First-principles data

formula & system & functional & highest normal-mode frequency (harmonic) [cm^-1] \\
\hline
aqueous [TeF4(OH)]⁻ & distorted square pyramidal, singlet & B3LYP-D4/C-PCM with no outer waters & 3725 \\
aqueous [Mn(C10H12N2O8)(H2O)]²⁻ & pentagonal bipyramidal, sextet, ligand bound by 2 amine N and 4 carboxyl O; ligand, in any protonation state: ethylenediaminetetraacetate & B3LYP-D4/C-PCM with no outer waters & 3832 \\